{"formula": "AlGaAs2 on GaAs at +0% strain, cation first", "xc": "LDA", "remark": "positive if it keeps its carrier in the second material", "valence-band offset ΔE_v [eV]": 0.252, "CBO [eV]": 0.393}
{"formula": "Tl2PtI6", "sg": "P21/c", "xc": "HSE06", "computed direct gap E_g^dir [eV]": 1.42}
{"formula": "Cs2WO4", "sg": "Pnma", "xc": "r²SCAN", "net spin moment [μB/atom]": 0.00}
{"formula": "CsBa4Au5", "sg": "Cmcm", "case": "(010) surface", "xc": "PBE", "surface energy per unit area [J/m²]": 0.04}
{"formula": "ThCo2GeAs", "sg": "I4mm", "xc": "r²SCAN", "computed energy band gap [eV]": 0.00}
{"formula": "AuBi", "sg": "R-3m", "xc": "r2SCAN+rVV10", "atomic volume [A^3/atom]": 25.6}
{"formula": "Cu2ZnGeO4", "sg": "P2/c", "xc": "HSE06+D3", "E_f [eV atom⁻¹]": -1.21}
{"formula": "CaCu2", "sg": "Imma", "xc": "r²SCAN", "atomic volume [A^3/atom]": 18.2}
{"formula": "Er2NiSn6", "sg": "Cmmm", "xc": "LDA", "atomic volume [A^3/atom]": 22.3}
{"formula": "Nb4VSn2Si", "sg": "I4/mcm", "xc": "PBE", "net spin moment [μB/atom]": 0.00}
{"formula": "HfZr2", "sg": "Cmcm", "case": "(010) surface", "xc": "r²SCAN", "surface energy per unit area [J/m²]": 1.90}
{"formula": "VAu4", "sg": "I4/m", "case": "(121) surface", "xc": "PET-MAD, on a structure that it relaxed and DFT didn't", "E_ads(O) (MLIP relaxation and energy) [eV]": -1.34, "MLIP adsorption energy of OH (MLIP-relaxed structure) [eV]": -1.41, "MLP-predicted E_ad of O minus that of OH on the MLP-relaxed structure [eV]": 0.06}
{"formula": "Si: silicon with 1 C and 1 P added, and 3 Si removed, in charge state +1, structure 9a2a79", "xc": "PBEsol", "E − E_start [eV]": -0.32}
{"formula": "BiCd2GaO6", "sg": "R3", "xc": "r²SCAN", "atomic volume [A^3/atom]": 12.2}
{"formula": "K2Zn2BeO4", "sg": "P-1", "case": "ion: Zn, by: vacancy, directions: 1", "xc": "r2SCAN (on a learned potential's structures, which DFT didn't relax again where its forces were small, with any size correction from that potential's own relaxations)", "E_m(V_Zn) [eV]": 1.15}
{"formula": "4H-SiC sample with 10^18.3 aluminum impurity atoms per cubic centimeter, grown at an anion share of 1 and a temperature of 1700 °C", "xc": "HSE06 defect energies in mass action", "decimal logarithm of the hole number density per cubic centimetre": 17.26, "decimal logarithm of the compensation charge density in cm⁻³": 12.62, "supersaturation in energy terms [eV]": -0.992}
{"formula": "AgAlI4", "sg": "I-42m", "xc": "HSE06+D3", "atomic volume [A^3/atom]": 36.6}
{"formula": "BaNiC2", "sg": "Amm2", "case": "(001) surface, NM calculation", "xc": "r²SCAN", "surface energy per unit area [J/m²]": 0.91}
{"formula": "TaO3", "sg": "Pm-3m", "xc": "r²SCAN", "computed energy band gap [eV]": 0.00}
{"formula": "Mg2BiI", "sg": "I-42d", "case": "hydrogen interstitial defect", "xc": "the study of a defect (r2SCAN+rVV10, against HSE06's band edges)", "H⁺ interstitial formation energy at the valence band edge [eV]": 0.48}
{"formula": "VOF3", "sg": "Cc", "xc": "r2SCAN+rVV10", "E_f [eV atom⁻¹]": -2.86}
{"formula": "BaMo3B3", "sg": "Pm-3n", "case": "(110) surface", "xc": "r²SCAN", "surface energy per unit area [J/m²]": 1.08}
{"formula": "K4Tl16U5O25", "sg": "Cm", "xc": "PBEsol", "net spin moment [μB/atom]": 0.00}
{"formula": "Mo2CuAl5", "sg": "P42/nnm", "case": "hydrogen interstitial defect", "xc": "r²SCAN", "binding energy E_b of one inserted H atom [eV]": -0.58, "ΔV on adding one H atom [Å³]": 3.1, "total magnetic moment of the cell with one extra H atom relative to the pristine cell [Bohr magnetons]": 0.00}